[PBEsol] monoclinic ordered Sn₀.₁Si₀.₄Ge₀.₅ (#8), Al on the Si site (Al_Si) (site 4 of 4), 1 in 12: substitutional energy = 0.22 eV
[rev-vdW-DF2] sudovikovite (PtSe₂), sheet, 2 layers: E_vac − E_VBM = 5.14 eV
[PBE] trigonal Sc₂CSe (#156), (112̄0) surface plane, 5.7 Å film: nearest-neighbor distance averaged over all atoms = 2.193 Å, film thickness measured between the outermost atomic centers = 4.591 Å, smallest interatomic separation = 1.979 Å
[r2SCAN] Cd2HgZnTe4 (P3m1): a-axis length = 4.550 Å, c lattice constant = 15.01 Å